We ran r2SCAN+rVV10 on the etch step *RuF3 + *F → RuF4(g) (the Ru is an adatom, and takes F from the terrace) on RuAl(110) with 9.0 F per nm² on its terrace (1.00 nm² cell) (remark: not checked against measurements; other bonds change too; r2SCAN+rVV10's magnetism here may be an artefact; the open-shell product is less sure) and found that its product desorption energy from the most stable adsorption geometry found is 4.05 eV.
When the reaction N-H* + V(NMe2)4 → N-V(NMe2)3* + HNMe2 (first ligand exchange) on beta-Si₃N₄ (0001) surface, 6.0 NH₂/nm² + 6.0 NH/nm² (surface supercell of 1.50 nm²) is calculated with HSE06-D3(BJ)//r2SCAN+rVV10 (remark: not checked against measurements; includes a rearrangement after desorption), the E_des of the gaseous product is -0.87 eV.
When the reaction O-V(NMe2)3* → O-V(NMe2)(NMeCH2)* + HNMe2 (hydrogen transfer between ligands; following O-H* + V(NMe2)4 → O-V(NMe2)3* + HNMe2; the grafted V is bonded to one O of the surface) on alpha-cristobalite SiO₂ (101) surface, single silanol coverage 4.9 /nm² (surface supercell of 1.63 nm²) is calculated with RPBE//r2SCAN+rVV10 (remark: not checked against measurements; the reference surface isn't in its lowest form), the E_des of the gaseous product is 0.09 eV.
We ran r2SCAN+rVV10 on the reaction H* + H* → H2(g) (recombinative desorption) at two neighbouring top atoms (Ga-H and Ga-H) on H-covered GaN(0001), with one Sc atom in the nearest like top site that isn't bonded to the site (H on three top atoms in four, 1.05 nm² cell) (remark: not checked against measurements; includes a rearrangement after desorption) and found that its E_des of the gaseous product is -0.80 eV.